## rhombohedral MgAl₂GeO₆ (space group R3)
SevenNet-l3i5 (machine-learned potential) results
softest optical mode frequency at q = 0 (negative if unstable): 230.8 1/cm

## ZnCdAl2As2O2 (space group P21)
HSE results
density: 4.862 g/cm3
average nearest-neighbor distance ⟨d_NN⟩: 2.036 Å
lattice parameter a: 6.463 Å
b: 6.161 Å
unit-cell edge length c: 7.107 Å
conventional unit cell angle β: 93.43 °